Calculated properties

Formula	System	Functional	Remark	Result
α-cristobalite SiO$_2$(101) surface with a single-silanol density of 4.9 nm⁻²	reaction O-InMe2* + NH3 → O-InMe(NH2)* + CH4 (co-reactant's ligand exchange; following O-H* + InMe3 → O-InMe2* + CH4; the grafted In is bonded to one O and one OH of the surface), surface cell area 1.63 nm²	transition-state theory on RPBE//r²SCAN+rVV10	r2SCAN+rVV10 missed its lab check on barriers	log₁₀ of the rate of crossing the barrier from the gas, per free site, in s⁻¹, at p = 1 Torr and T = 100 °C -7.1; log₁₀ of the rate of crossing the barrier from the gas, per free site, in s⁻¹, at p = 1 Torr and T = 200 °C -5.1; log₁₀ of the rate of crossing the barrier from the gas, per free site, in s⁻¹, at p = 1 Torr and T = 300 °C -3.8; log₁₀ of the rate of crossing the barrier from the gas, per free site, in s⁻¹, at p = 1 Torr and T = 400 °C -2.9; log10 k (s⁻¹) for barrier crossing from the adsorbed state, 100 °C -4.2; log10 k (s⁻¹) for barrier crossing from the adsorbed state, 200 °C -0.9
H/Si(111) at a coverage of one H on every top-layer Si atom	etch step (*Si)SiCl3 + H2O(g) → *SiH + SiCl3(OH)(g) (H2O breaking the last Si-Si back bond), 1.15 nm² supercell	transition-state theory on rev-vdW-DF2//r²SCAN+rVV10	r2SCAN+rVV10 missed its lab check on barriers	base-10 logarithm of the reaction rate in s⁻¹ per unoccupied site, starting from the gaseous reactant at 1 Torr and 25 °C -23.4; base-10 logarithm of the reaction rate in s⁻¹ per unoccupied site, starting from the gaseous reactant at 1 Torr and 250 °C -12.3; base-10 logarithm of the reaction rate in s⁻¹ per unoccupied site, starting from the gaseous reactant at 1 Torr and 600 °C -6.3; log₁₀ of the surface reaction rate constant k (s⁻¹) from the adsorbed state at 25 °C -17.8; log₁₀ of the surface reaction rate constant k (s⁻¹) from the adsorbed state at 250 °C -5.9
Si$_{0.5}$Ge$_{0.5}$(100) 2×1 with a single F bonded to each dimer atom	etch step (*Ge)2(*SiF)GeF + HF(g) → (*Ge)(*SiF)GeF2 + *GeH (HF breaking the Ge-Ge back bond), surface unit cell of 1.22 nm²	transition-state theory on rev-vdW-DF2//r²SCAN+rVV10	r2SCAN+rVV10 missed its lab check on barriers; one random arrangement of the alloy	log10 of the rate per vacant site in s⁻¹ for barrier crossing from the gas phase, 1 Torr and 25 °C -14.8; log10 of the rate per vacant site in s⁻¹ for barrier crossing from the gas phase, 1 Torr and 250 °C -7.2; log10 of the rate per vacant site in s⁻¹ for barrier crossing from the gas phase, 1 Torr and 600 °C -3.1; log10 k (k in s⁻¹) at 25 °C, starting from the adsorbed state -12.6; log10 k (k in s⁻¹) at 250 °C, starting from the adsorbed state -1.8; log10 k (k in s⁻¹) at 600 °C, starting from the adsorbed state 4.0